Calculated properties

hexagonal FeIrGa (P-62m) was studied in DFT-PBEsol, where its ΔEf equals -0.18 eV per atom.
Within DFT (LDA), the (100) surface of orthorhombic Bi2O2S (Pnnm) (7.6 Å thin film) is found to have a CBM depth below vacuum of 3.77 eV.
Within DFT-PBEsol, the (0001) surface of rhombohedral Sc4Rh2Ga (R-3m) (14.5 Å thin film) is found to have a vacuum work function of 2.82 eV.
Within DFT-r2SCAN, a titanium-on-hafnium substitution in monoclinic ScHf2Co4Si4 (C2/m) (1 out of 6) is found to have an a of 7.447 angstrom, a b of 12.46 angstrom, a cell parameter along the c axis of 3.734 angstrom, a ⟨dNN⟩ (dopant site, 12-fold coordination) of 2.715 angstrom and a relative variation of the volume per atom of -0.920 %.
A neutral zinc vacancy (site 3 of 5) in monoclinic CdZn5S4Se2 (Pm) (24-atom supercell, referenced to the pure elements) was studied in DFT-PBEsol, where its energy of formation equals 3.72 eV.
Within DFT-PBEsol, an yttrium-on-vanadium substitution (12-fold site) in tetragonal V5Se4 (I4/m) (1 out of 15) is found to have a near-Fermi-level density of states (DOS, window half-width ≈ 0.4 eV) of 0.757 states/eV per atom.
Within DFT-PBEsol, the (100) surface of tetragonal TaAsO5 (P4/n) (16.6 Å thin film) is found to have a specific surface energy of 1.15 J m⁻².
Lu substituting for Sc in ScTaCo2Bi2 (Pmn21) (1 in 4) was studied in DFT-r2SCAN, where its a equals 4.325 angstrom, its b equals 8.658 angstrom, its cell parameter along the c axis equals 6.124 angstrom, its ⟨dNN⟩ (dopant site, 10-fold coordination) equals 2.947 angstrom and its relative variation of the volume per atom equals 0.911 %.
A sulfur-on-phosphorus substitution in tetragonal BaMnP (P4/nmm) (1 out of 8) was studied in DFT-r2SCAN, where its near-Fermi-level density of states (DOS, window half-width ≈ 0.4 eV) equals 0.571 states/eV per atom, its near-EF spin polarization equals -25.44 %, its total spin magnetic moment of the cell equals 13.57 Bohr magnetons and its max. atomic spin moment ms equals 2.000 Bohr magnetons.
The (100) surface of CsNaTe (P4/nmm) (5.2 Å film) was studied in DFT (LDA), where its CBM depth below vacuum equals 1.52 eV.
Sn3Ge3Se4Te2 (Cm) was studied in DFT-r2SCAN (remark: doubtful: it includes the strain energy of another functional's geometry), where its ΔEf equals -0.21 eV per atom.
The (001) surface of Na5InO4 (Pmmn) (10.9 Å film) was studied in PBEsol+D3(BJ) (remark: doubtful: it includes the strain energy of another functional's geometry), where its specific surface energy equals 1.10 J m⁻².